Compound, Space group, System, experimental value, Theory, Remark, Result
Zn2SiS2, R3m, temperature: 600, -, r²SCAN, -, "largest eigenvalue of κ_lat (r2SCAN, phonon BTE, T = 600 K) 9.92 W/(m K); average LTC at 600 K excluding isotope scattering, from r2SCAN Boltzmann transport calculations 9.40 W/(m K); proportion of heat-carrying phonon scattering due to four-phonon interactions in an r2SCAN BTE calculation at 600 K 20.3 %; MFP below which phonons contribute 50% of κ_lat at 600 K (r²SCAN, BTE) 109.6 nm; r2SCAN phonon thermal conductivity in the a direction at 600 K from Boltzmann transport theory 9.92 W/(m K); κL along b at 600 K (r2SCAN, phonon BTE) 9.92 W/(m K)"
Nb2SrSe4, Pbcm, "temperature: 600, bands: hse06, carriers: holes, doping: 19", -, "AMSET without the carriers' screening of phonons (r2SCAN's bands fitted to HSE06's, with spin-orbit coupling)", -, "Seebeck coefficient calculated with AMSET at 600 K and a hole concentration of 10¹⁹ cm⁻³ 398 uV/K; maximum p-type power factor at 600 K from AMSET 15.9 μW/(cm K²); peak thermoelectric power factor (PF) for holes along the most favorable axis calculated with AMSET at 600 K 24.3 μW/(cm K²); best-to-worst-axis S²σ ratio at 600 K from AMSET, at the hole concentration that maximises the best-axis S²σ 3.0; dimensionless figure of merit at 600 K, optimized over hole concentration, for an assumed phonon thermal conductivity 0.71"
BaGa4Te7, Pmn21, -, -, r²SCAN, -, magnetic moment per atom 0.00 Bohr magnetons per atom
Cd7V5Nb2, P4/mmm, -, -, r²SCAN, the magnetic order is undecided, largest local moment 0.61 Bohr magnetons; Js 0.00 T; magnitude of the spin polarisation P at the Fermi energy 0.00 %; energy change from FM to the most stable non-FM ordering -1 meV per magnetic atom
SnYKS4, P21, -, -, HSEsol, -, high-frequency dielectric constant 4.47; lowest zone-center optical phonon frequency 52 cm-1; wavenumber of the highest vibrational mode at the Brillouin zone center with TO–LO splitting 421 cm-1
PaLuRa2O6, Fm-3m, -, -, PBE0, -, high-frequency dielectric constant 3.94; lowest zone-center optical phonon frequency -82 cm-1; wavenumber of the highest vibrational mode at the Brillouin zone center with TO–LO splitting 774 cm-1
HgAu3(10-13) slab, P63/mmc, -, -, r²SCAN, -, surface energy 0.63 J m-2
ZnCdAs4(010) slab, F222, -, -, r2SCAN+rVV10, -, surface energy 0.65 J m-2
OsAsS, Pbca, -, -, r2SCAN+rVV10, -, "largest eigenvalue of κ_lat (r2SCAN, phonon BTE, T = 300 K) 31.93 W/(m K)"
Al5Mg3ScC6, Cm, -, -, r2SCANh, -, enthalpy of formation -0.23 eV per atom
VCuO2, R-3m, "temperature: 300, mass of: Cu, mass: 197.0", -, "Boltzmann equation in PET-OMat, on a structure that the potential relaxed and DFT didn't, with Cu's mass set to 197", -, "orientationally averaged κph at T = 300 K from the BTE with a machine-learned force field and an artificial mass for one element 16.81 W/(m K); lattice thermal conductivity along the most conductive direction at 300 K from the Boltzmann transport equation (machine-learned potential, atomic mass of one element changed) 20.93 W/(m K); Boltzmann-transport lattice thermal conductivity κl along the poorest-conducting direction at 300 K from a machine-learned force field after mass substitution on one element 14.75 W/(m K); lattice thermal conductivity anisotropy ratio κ_max/κ_min at 300 K (BTE, machine-learned potential, one element's mass changed) 1.42; MLIP-BTE mean phonon thermal conductivity κph at 300 K with no isotopic disorder and the atomic mass of one element replaced 17.25 W/(m K); MLIP-BTE average phonon linewidth normalized by frequency at 300 K with mass substitution on one element 5.06 %"
AlGeSe3, R-3, -, -, r2SCAN+rVV10, -, enthalpy of formation -0.63 eV per atom
HgCa2AsP, Cmc21, -, -, r²SCAN, -, bulk elastic modulus 47 GPa
Tl5KO3, P31m, -, -, HSE06, -, hole density-of-states effective mass (HSE06) 2.53 m₀; HSE06 electron DOS mass 0.30 m₀; hole Fermi surface complexity factor (HSE06) 7.4; HSE06 hole effective mass along the lightest direction 0.43 m₀; maximum effective mass of holes over all directions with the HSE06 hybrid functional 0.91 m₀; min[E_VB1(k) − E_VB2(k)] for the top two valence bands near the VBM (HSE06) 0.12 eV
KTe2O6, R-3m, -, -, r²SCAN, -, high-frequency dielectric constant 5.28; lowest zone-center optical phonon frequency -12 cm-1; wavenumber of the highest vibrational mode at the Brillouin zone center with TO–LO splitting 775 cm-1
CuTiNbO5, P21, -, -, "HSE06, of the electrons alone, at long wavelengths", -, optical anisotropy Δn 0.116; real part of the refractive index 2.102
Mo2Ti2N3, I4/mmm, spin-orbit: if heavy, -, r²SCAN, -, "α²F-weighted log-average phonon energy from r2SCAN, including any correction for SOC 25.9 meV; clean-limit London penetration depth 45 nm; clean-limit coherence length (r2SCAN, with any SOC correction) 83 nm; relative spread of the superconducting gap over the Fermi surface (r2SCAN, with any SOC correction) 70 %; λep⟨(ħω)²⟩ in r²SCAN, including any correction for spin–orbit coupling 824 meV²"
Al2GeSe(110) slab, I-42d, -, -, r²SCAN, -, E_vac − E_VBM 5.19 eV
Bi3LaGe3Se3S9, R3c, temperature: 300, -, r²SCAN, -, "largest eigenvalue of κ_lat (r2SCAN, phonon BTE, T = 300 K) 0.45 W/(m K); average LTC at 300 K excluding isotope scattering, from r2SCAN Boltzmann transport calculations 0.44 W/(m K); proportion of heat-carrying phonon scattering due to four-phonon interactions in an r2SCAN BTE calculation at 300 K 14.1 %; MFP below which phonons contribute 50% of κ_lat at 300 K (r²SCAN, BTE) 24.4 nm; r2SCAN phonon thermal conductivity in the a direction at 300 K from Boltzmann transport theory 0.45 W/(m K); κL along b at 300 K (r2SCAN, phonon BTE) 0.45 W/(m K)"
CaLa4N4, I4/m, -, -, "r2SCAN, with independent particles", -, "extinction coefficient κ of the film at a wavelength of 365 nm 1.19; n (film, λ = 365 nm) 2.37"
BeAg2SiS4, I-4, -, -, r²SCAN, -, enthalpy of formation -0.66 eV per atom
zinc-blende gallium(III) phosphide(110) slab, -, -, "ionisation energy 5.98 eV (single crystal, (110) face, 1x1 surface)", r²SCAN, -, E_vac − E_VBM 5.54 eV
Si31C33, P-43m, -, -, r²SCAN, -, enthalpy of formation -0.24 eV per atom
Pt2Y2O7, Fd-3m, -, -, r²SCAN, -, average volume per atom 12.0 Å³/atom
Ta2Eu3O8(211) slab, I41/a, -, -, r²SCAN, -, work function 2.38 eV
K2IrVO6, Fm-3m, -, -, r²SCAN, -, shear modulus μ 118 GPa; Young's modulus of elasticity 294 GPa
aluminium oxide, Pbam, -, "Al2O3 (hR10, R-3c): band gap 8.7 eV (ceramic, >99% purity)", r²SCAN, -, calculated minimum direct band gap 5.16 eV
Mn2Pb7Si6O21, R32, -, -, r²SCAN, -, largest local moment 4.35 Bohr magnetons; Js 0.00 T; energy change from FM to the most stable non-FM ordering -4 meV per magnetic atom
CdHg2Cs2Se4, Ibam, temperature: 300, -, "Boltzmann equation in PET-MAD, on a structure that the potential relaxed and DFT didn't", -, "relative coherence contribution to the lattice thermal conductivity at 300 K (BTE, machine-learned potential) 30.96 %; fraction of the scattering of heat-carrying phonons arising from four-phonon (4ph) processes at 300 K in a Boltzmann transport calculation with a machine learning interatomic potential (MLIP) 21.5 %; mean free path above which phonons carry half of the heat at 300 K (Boltzmann transport, machine-learned potential) 7.8 nm; lattice thermal conductivity κa at 300 K (Boltzmann transport, ML potential) 0.42 W/(m K); b-axis lattice thermal conductivity at 300 K (machine-learned interatomic potential, phonon BTE) 0.39 W/(m K); lattice thermal conductivity κL in the c direction at 300 K from the phonon BTE with a machine learning interatomic potential 0.35 W/(m K)"
Si3C2S2, P-4m2, -, -, HSE06, -, calculated band gap 0.65 eV
beta-manganese monosulfide, F-43m, -, -, "r2SCAN+rVV10 with the gap of HSE06, with independent particles", -, "extinction coefficient κ of the film at a wavelength of 193 nm 0.71; n (film, λ = 193 nm) 1.96"
Bi2CaNa4, P21/m, -, -, G₀W₀@r2SCAN (with r2SCAN's spin-orbit coupling added), -, calculated direct QP gap (G₀W₀+SOC) 0.58 eV; calculated energy difference between the lowest direct and fundamental quasiparticle gaps (G₀W₀ including spin–orbit coupling) 0.00 eV